First-principles data

Calculations on Fd-3m Lu2Sn2O7(110) on P4mm BaTiO3(110) with r2SCAN+rVV10 with HSE06 band edges yield a hole barrier from Lu2Sn2O7 into BaTiO3 of -1.12 eV and an electron barrier from BaTiO3 into Lu2Sn2O7 of 0.0466 eV. Calculations on an orthorhombic Ba2PdF6(100)/cubic MgSe(100) heterostructure with r2SCAN+rVV10 with HSE06 band edges yield a hole barrier from Ba2PdF6 into MgSe of -2.74 eV and an electron barrier from MgSe into Ba2PdF6 of -1.26 eV. Calculations on orthorhombic RuGa2(111) covered by orthorhombic Si2CN4(100) with r2SCAN+rVV10 yield a work per unit area to separate the interface into two free surfaces of 1.43 J/m^2, a minimum distance across the interface d_min of 1.83 Å and a potential step due to the interface dipole of 1.22 eV. Calculations on hexagonal Ru(0001) covered by cubic ErSb(100) with r2SCAN+rVV10 yield a work per unit area to separate the interface into two free surfaces of 2.70 J/m^2, a minimum distance across the interface d_min of 2.64 Å and a contact potential difference of -1.01 eV. Calculations on tetragonal AgIn5Se8(001) covered by cubic ScPt3(100) with r2SCAN+rVV10 yield a minimum distance across the interface d_min of 2.48 Å and a potential step due to the interface dipole of -0.877 eV. Calculations on monolayer GaS stacked on monolayer HfNBr with r2SCAN+rVV10 with HSE06 band edges yield an electron barrier from HfNBr into GaS of 0.501 eV. With r2SCAN, we obtain for the a-HfO2–ReSi3 interface (remark: a learned potential made the glass) a workfunction of the detached gate metal of 4.71 eV and a W_sep (unrelaxed) of 1.89 J/m^2. Calculations on an orthorhombic CsS(101)/cubic BaZrO3(110) heterostructure with r2SCAN+rVV10 with HSE06 band edges yield a hole barrier from CsS into BaZrO3 of 0.862 eV and an electron barrier from BaZrO3 into CsS of -1.11 eV. Calculations on the junction between AlAs0.75Sb0.25 and In0.3125Al0.6875As, pseudomorphic on In0.4375Al0.5625P(110) with HSE06 + SOC yield an electron barrier from AlAs0.75Sb0.25 into In0.3125Al0.6875As of 0.131 eV, a hole barrier from AlAs0.75Sb0.25 into In0.3125Al0.6875As of 0.161 eV, a theoretical band gap of AlAs0.75Sb0.25 of 1.25 eV and a theoretical band gap of In0.3125Al0.6875As of 1.55 eV. With r2SCAN+rVV10, we obtain for layered perovskite Ca3Ti2O7(100) covered by face-centered cubic Pt(100) a minimum distance across the interface d_min of 2.12 Å and a potential step due to the interface dipole of 3.68 eV. Calculations on Pbcm PbO(100) on Ima2 Ca2Ga2O5(010) with r2SCAN+rVV10 with HSE06 band edges yield a hole barrier from PbO into Ca2Ga2O5 of 1.31 eV and an electron barrier from Ca2Ga2O5 into PbO of 0.208 eV. With r2SCAN+rVV10 with HSE06 band edges, we obtain for orthorhombic Y3GaO6(110) contacted by CdI2-type PdTe2(0001) (remark: this method failed a lab check: a barrier's change between two metals on one substrate) an n-SBH of 3.53 eV and a p-SBH of 1.91 eV.